With hybrid DFT (HSE06), we obtain for the (11-20) surface of Al4PAsSb2 (space group P3m1) (4.1 Å film) an electron affinity (EA) of 3.54 eV.
Calculations on a nanosheet of ZrS2 (zirconium sulfide) (space group R-3m, no. 166) (2-layer-thick film) with N12 yield a harmonic mean of the directional hole effective masses of 0.287 m0.
With DFT (r2SCAN), we obtain for the point defect Ag_Ru in hcp Ru (space group P63/mmc, no. 194) (doped with 6.25% silver) a density of states within about 0.4 eV of the Fermi energy of 0.903 states/eV per atom.
With SevenNet-l3i5 (machine-learned potential), we obtain for the point defect V_Al^× (site 1 of 2) in In4GaAl2As7 (indium gallium aluminum arsenide) (space group P1, no. 1) (28-atom host supercell, chemical potentials taken from the elemental phases) a formation enthalpy of 2.23 eV.
Calculations on a neutral Ge vacancy (site 3 of 3) in Ti5Pt3Ni2Ge5 (space group C2) (30-atom cell) with DFT (r2SCAN) yield an avg. 1NN radial relaxation around the defect (+ outward, − inward) of 0.007 Å and a maximum change in position of a host atom of 0.117 Å.
With PET-OMAD-S (machine-learned potential), we obtain for PtCuAl4 intermetallic (space group C2/m, no. 12) an isotropic shear modulus μ (Hill approximation) of 42.36 GPa, a Young's modulus (Voigt–Reuss–Hill average) of 112.3 GPa, a Voigt-Reuss-Hill Poisson ratio ν_VRH of 0.326, a polycrystalline longitudinal sound velocity of 5.149 km/s, a transverse sound velocity v_t of the polycrystalline aggregate of 2.618 km/s and a Debye temperature (elastic) of 343.7 K.
With r²SCAN+D4, we obtain for ordered Mg0.25Hg0.75Se0.25Te0.75 (11-20) (space group R3m, no. 160) (4.5-Å-thick slab) (remark: doubtful: it includes the strain energy of another functional's geometry) a γ_surf of 0.24 J m-2.
With hybrid DFT (HSE06), we obtain for ordered Pt3Al0.5In0.5 (space group Fm-3m, no. 225) an E_f of -0.66 eV/atom.